First-principles data

Y3CuZnAg (I4/mmm) by HSE06 → volume 22.9 Å^3/atom
rhombohedral In3Ga2P2Sb3 (R3m) by r2SCAN+D4 → volume 28.6 Å^3/atom
monoclinic Y5ScNi2Zn4 (C2/m) by HSE06 → volume 21.0 Å^3/atom
orthorhombic Zn2CdO3 (Cmc21) by PBEsol → volume 13.0 Å^3/atom